Simulation summary

GaAlSb2 in P-4m2, I on Sb's site, an ordered alloy / HSE / upper limit of the stable charge-state range: 2 e / lowest charge state that is stable: 0.00 e
ordered AlSb0.125As0.875 in F-43m, no. 216, substitutional Sn on the Sb site (Sn_Sb), chemically ordered alloy / r²SCAN with HSE06 band edges (remark: a further charge may be stable; this method missed its lab check) / upper limit of the stable charge-state range: 0.00 e / lowest charge state that is stable: -1 e
Ga7AlAs8 in F-43m, Cu on Al's site, an ordered alloy / DD-RSH-CAM (remark: a further charge may be stable; this method missed its lab check) / upper limit of the stable charge-state range: 0.00 e / lowest charge state that is stable: -2 e
ordered Mg0.75Cd0.25Te in P-43m, no. 215, substitutional Li on the Cd site (Li_Cd), chemically ordered alloy / DD-RSH-CAM (remark: a lower state may be missing; a further charge may be stable; this method missed its lab check) / upper limit of the stable charge-state range: 1 e / lowest charge state that is stable: -1 e
MgZnO2 in Pmc21, Au on Mg's site, an ordered alloy / r²SCAN with HSE06 band edges (remark: this method missed its lab check) / upper limit of the stable charge-state range: 2 e / lowest charge state that is stable: -1 e
Zn4SeS3 in P-43m, interstitial Co, an ordered alloy / HSE (remark: a lower state may be missing; a further charge may be stable; this method missed its lab check) / upper limit of the stable charge-state range: 2 e / lowest charge state that is stable: 0.00 e
ζ-niobium pentoxide, Ar at an interstitial site (Ar_i) / r²SCAN with HSE06 band edges (remark: a lower state may be missing; the carriers may be the host's own) / upper limit of the stable charge-state range: 4 e / lowest charge state that is stable: 0.00 e
In3AlAs4 in P-43m, interstitial Ar, an ordered alloy / DD-RSH-CAM (remark: the carriers may be the host's own; a charge may not be stable; a lower state may be missing; this method missed its lab check) / upper limit of the stable charge-state range: 2 e / lowest charge state that is stable: 0.00 e
t-zirconia, substitutional Y on the Zr site (Y_Zr) / r²SCAN with HSE06 band edges (remark: this method missed its lab check) / upper limit of the stable charge-state range: 1 e / lowest charge state that is stable: -1 e
ordered AlSb0.75As0.25 in P-43m, no. 215, substitutional C on the Sb site (C_Sb), chemically ordered alloy / DD-RSH-CAM (remark: this method missed its lab check) / upper limit of the stable charge-state range: 0.00 e / lowest charge state that is stable: -1 e
tantalum(V) nitride (Ta3N5) in Cmcm, no. 63, substitutional Ir on the Ta site (Ir_Ta), 8f position, CN = 6 (N), average neighbour distance 2.09 Å / HSE (remark: a charge may not be stable) / upper limit of the stable charge-state range: 6 e
GaAl3P4 in P-43m, Mn on Ga's site, an ordered alloy / HSE (remark: this method missed its lab check) / upper limit of the stable charge-state range: 1 e / lowest charge state that is stable: -1 e
inverse spinel zinc orthostannate in P4_122, no. 91, P at an interstitial site (P_i) / r²SCAN with HSE06 band edges (remark: a lower state may be missing; a further charge may be stable) / upper limit of the stable charge-state range: 5 e / lowest charge state that is stable: 0.00 e
magnesium aluminate spinel, substitutional Pd on the Al site (Pd_Al) / HSE / upper limit of the stable charge-state range: 1 e / lowest charge state that is stable: -3 e
ordered Sc0.125Al0.875N in Cm, no. 8, substitutional Pt on the Al site (Pt_Al), atomically ordered alloy, substitution at the 2a Wyckoff site, 4 neighbouring N atoms, average site–N distance 1.91 Å / r²SCAN with HSE06 band edges (remark: a charge may not be stable; the carriers may be the host's own) / upper limit of the stable charge-state range: 3 e
HfZrO4 in P-1, Ce on Zr's site, an ordered alloy / DD-RSH-CAM (remark: a further charge may be stable; not checked against measurements) / upper limit of the stable charge-state range: 0.00 e / lowest charge state that is stable: -1 e
α-TeO2 in P41212, Gd on Te's site / HSE (remark: a charge may not be stable; not checked against measurements) / upper limit of the stable charge-state range: 3 e
cubic Sc2O3 in Ia-3, Rh on Sc's site, on the 8a site with 6 O neighbours at a mean 2.12 Å / HSE (remark: a charge may not be stable; the carriers may be the host's own; a further charge may be stable) / upper limit of the stable charge-state range: 4 e
BiSbTe3 in P2/m, no. 10, substitutional Pd on the Bi site (Pd_Bi), chemically ordered alloy / r²SCAN+rVV10 with HSE06 band edges (remark: a further charge may be stable; this method missed its lab check) / upper limit of the stable charge-state range: 0.00 e
sphalerite zinc telluride, substitutional Nb on the Zn site (Nb_Zn) / r²SCAN+rVV10 with HSE06 band edges / upper limit of the stable charge-state range: 1 e
alpha-gallium oxide in R-3c, no. 167, substitutional Ca on the Ga site (Ca_Ga) / HSE (remark: the carriers may be the host's own; a charge may not be stable; not checked against measurements) / upper limit of the stable charge-state range: 2 e
ordered In0.25Al0.75As in P-43m, no. 215, C at an interstitial site (C_i), chemically ordered alloy / DD-RSH-CAM (remark: a lower state may be missing; this method missed its lab check) / upper limit of the stable charge-state range: 1 e
zirconium silicate (ZrSiO4) in I4_1/amd, no. 141, substitutional Fe on the Si site (Fe_Si) / HSE (remark: a charge may not be stable; this method missed its lab check) / upper limit of the stable charge-state range: 2 e
ferroelectric strontium bismuth tantalate, Mn at an interstitial site (Mn_i) / HSE (remark: a lower state may be missing; the carriers may be the host's own; a charge may not be stable; a further charge may be stable; this method missed its lab check) / upper limit of the stable charge-state range: 7 e
ordered In0.5Al0.5P in P-4m2, no. 115, substitutional Ge on the In site (Ge_In) / r²SCAN with HSE06 band edges (remark: a further charge may be stable; this method missed its lab check) / upper limit of the stable charge-state range: 1 e / lowest charge state that is stable: 0.00 e
ordered Ga0.75Al0.25P in P-43m, no. 215, substitutional Ni on the Ga site (Ni_Ga), chemically ordered alloy / r²SCAN with HSE06 band edges (remark: this method missed its lab check) / upper limit of the stable charge-state range: 0.00 e / lowest charge state that is stable: -2 e
ordered GeSe0.25S0.75 in P-1, no. 2, substitutional Sb on the Se site (Sb_Se), chemically ordered alloy / r²SCAN+rVV10 with HSE06 band edges (remark: this method missed its lab check) / upper limit of the stable charge-state range: 1 e / lowest charge state that is stable: -1 e
aluminum antimonide (AlSb) in F-43m, no. 216, Pt at an interstitial site (Pt_i) / DD-RSH-CAM (remark: a lower state may be missing; a charge may not be stable; a further charge may be stable; this method missed its lab check) / upper limit of the stable charge-state range: 0.00 e / lowest charge state that is stable: -2 e
ordered Mg0.5Zn0.5Se in P-4m2, no. 115, substitutional Mo on the Mg site (Mo_Mg), chemically ordered alloy / HSE / upper limit of the stable charge-state range: 2 e / lowest charge state that is stable: -1 e
anatase (titanium dioxide), substitutional Ce on the Ti site (Ce_Ti) / HSE (remark: a charge may not be stable; the carriers may be the host's own; a further charge may be stable; not checked against measurements) / upper limit of the stable charge-state range: 3 e
Al7BN8 in Cm, no. 8, substitutional Pb on the Al site (Pb_Al), ordered alloy, Wyckoff position 4b, coordinated by 4 N at an average distance of 1.90 Å / HSE (remark: a further charge may be stable; this method missed its lab check) / upper limit of the stable charge-state range: 1 e
ordered AlSb0.5As0.5 in P-4m2, no. 115, substitutional Sn on the Al site (Sn_Al), chemically ordered alloy / HSE (remark: this method missed its lab check) / upper limit of the stable charge-state range: 1 e / lowest charge state that is stable: 0.00 e